GGA-PBE predicts that a 2D sheet of HfS$_{2}$ has an ionization energy of 6.40 eV.
GGA-PBEsol gives orthorhombic TiHfLaKO$_{6}$ (space group Pmm2) (under biaxial strain of +1.2% in the (100) plane) a maximum distance from O to its first-shell neighbors of 2.160 Å and a lattice strain perpendicular to the (100) planes of -0.662 %.
PET-OMat-S (machine-learned potential) gives orthorhombic PdPtFe$_{2}$ (space group Cmmm) (P = 6 GPa) a cell volume per atom of 12.7 Å³/atom.
GW (G0W0@LDA) predicts that orthorhombic GeSiO$_{4}$ (space group Cmmm) (+2.4% (001) biaxial strain, out-of-plane dimension fixed) has a computed minimum direct energy gap of 4.830 eV.